Calculated properties

When a free-standing (010) film of 6 cation layers cut from monoclinic (P21/c) ZrO2 (bare) is calculated with r2SCAN+rVV10 (remark: not checked against measurements), the magnitude of the cation off-centring relative to the anions, parallel to the surface, at the centre of the film is 0.046 angstrom and the out-of-plane cation–anion polar displacement magnitude δ⊥ at the film center is 0.000 angstrom.
When an unsupported 8-cation-layer HfO2 (-101) slab cleaved from the monoclinic P21/c phase (adsorbate-free (2 × 1) surface unit cell) is calculated with r2SCAN+rVV10 (remark: not checked against measurements), the magnitude of the cation off-centring relative to the anions, parallel to the surface, at the centre of the film is 0.022 angstrom and the out-of-plane cation–anion polar displacement magnitude δ⊥ at the film center is 0.000 angstrom.
We ran r2SCAN+rVV10 on a free-standing (100) film of 3 cation layers cut from body-centred tetragonal (P42/mnm) ZnO (indexed on a 5.5 × 5.5 × 3.3 Å cell, bare) (remark: not checked against measurements) and found that its magnitude of the cation off-centring relative to the anions, parallel to the surface, at the centre of the film is 0.023 angstrom and its out-of-plane cation–anion polar displacement magnitude δ⊥ at the film center is 0.000 angstrom.
We ran r2SCAN+rVV10 on free-standing TiO2 in the rutile structure (P42/mnm, (100) slab, thickness = 8 cation layers) (nothing adsorbed on either face) (remark: not checked against measurements) and found that its magnitude of the cation off-centring relative to the anions, parallel to the surface, at the centre of the film is 0.076 angstrom and its out-of-plane cation–anion polar displacement magnitude δ⊥ at the film center is 0.000 angstrom.